Simulation summary

| Crystal | System | Theory | Remark | Result |
|---|---|---|---|---|
| the reaction Si2H6* → SiH3SiH2* + H* on Ru(0001) precovered with 5.9 O per nm² | 1.02 nm² cell | optB88-vdW//rev-vdW-DF2 | the same calculation in rev-vdW-DF2 missed its lab check on clean surfaces' barriers; an adsorbate has partly split | reverse barrier height, E_b,rev, from products at infinite separation on the surface 0.02 eV |
| ε-AuSn2 | structure optimized with r2SCAN, axes chosen so that c > b > a | r2SCAN + SOC + Boltzmann transport with a constant mean free path | not checked against measurements | transverse orbital magnetoresistance Δρ/ρ at Bλ = 100 T nm (averaged over three axes) 6.9 %; transverse orbital magnetoresistance Δρ/ρ at Bλ = 1000 T nm (averaged over three axes) 130 %; longitudinal Lorentz-force magnetoresistance Δρ/ρ_0 (three-axis mean, B × mean free path = 100 T nm) 2.4 %; longitudinal Lorentz-force magnetoresistance Δρ/ρ_0 (three-axis mean, B × mean free path = 1000 T nm) 29 % |
| Ti(CH3C(CH3)O) adsorbed on Si-terminated C54-TiSi2(111) | - | r2SCAN+rVV10//rev-vdW-DF2 | the same calculation in rev-vdW-DF2 missed its lab check | E_f (vs. Ti(s), CH4(g), H2O(g), H2(g)) 0.83 eV |
| a shorted capacitor of tetragonal (P4mm) BaTiO3 (001) between SrO-ended SrRuO3(001) electrodes | 17 cation planes thick, ending in TiO2, cubic perovskite SrRuO3 strained to fit the film, abrupt single-domain model, with Zr in place of all the outermost cations at its top interface | TASK on r2SCAN+rVV10 geometries | not checked against measurements; a band edge is near the Fermi level in r2SCAN+rVV10, so carriers may spill into the film; such voltages were far off in lab checks, mostly with the wrong sign | internal bias voltage at zero displacement field (top minus bottom electron barrier height) 0.06 V |
| 6-atom Sn cluster on the Mo(110) surface | without surface reaction | RPBE | the same calculation in r2SCAN+rVV10 missed its lab check; a larger cell may hold a lower, longer shape | energy of the heaped or upright form less the flat-lying form 1.05 eV |
| an isolated pair of neutral Al and Rh atoms | lowest electronic state found, the interaction energy over the bare nuclei's repulsion | scalar-relativistic r2SCAN | not checked against measurements | screening function at r = 0.5 Å 0.0659; screening function at r = 0.6 Å 0.0449; screening function at r = 0.7 Å 0.0317; screening function at r = 0.8 Å 0.0227; screening function at r = 0.9 Å 0.0161; screening function at r = 1 Å 0.0112 |
| hydroxylated α-Al2O3(0001), with 15.3 bridging OH per nm² | band of the antisymmetric C-H stretch of CH3 bonded to N (the lower in wavenumber of 2 such; 2 modes per cell) at the reacting site after the step O-H* + SiMe2(NMe2)2 → O-SiMe2(NMe2)* + HNMe2, 1.4 nm² cell | rev-vdW-DF2 | not checked against measurements; the product may have lower forms | infrared intensity per cell for polarization perpendicular to the surface 8.9 km/mol |
| gaseous TiCl | name: titanium monochloride | B2GP-PLYP-D3(BJ)//ωB97X-D3(BJ) | - | vertical ionization potential 7.00 eV |